Computed values

The reaction Si-O + H2 → Si-H + H-O of one molecule with one Si-O bond in amorphous MgSiO3 network (for cleavage of an individual 1.56 Å Si–O bond chosen for a low-lying transition state, target Si bearing 4 O, departing O shared by 1 Si and 1 Mg, bridging angle 144°) was studied in transition-state theory on r2SCAN+rVV10 (remark: not checked against measurements; a learned potential made the glass; may be several orders of magnitude too high; the search is unsure in glasses with a metal; the attacked bond doesn't fully break; no tunnelling or back reaction), where its log10 of the rate per bond in s⁻¹ (in equilibrium with the gas at 1 bar, 25 °C) equals -21.9.
Within transition-state theory on r2SCAN+rVV10, the reaction Ga-O + H2 → Ga-H + H-O of one molecule with one Ga-O bond in amorphous Ga2O3 (at one 1.79 Å bond picked for a low transition state, with the attacked Ga bonded to 4 O, and the leaving O to 2 Ga at an angle of 103° to the bond) (remark: not checked against measurements; a learned potential made the glass; other bonds change too; may be several orders of magnitude too high; the search is unsure in glasses with a metal; reducing the cations instead may be far more favourable; includes a lasting rearrangement of the glass; no tunnelling or back reaction) is found to have a log10 of the rate per bond in s⁻¹ (in equilibrium with the gas at 1 bar, 25 °C) of -1.1.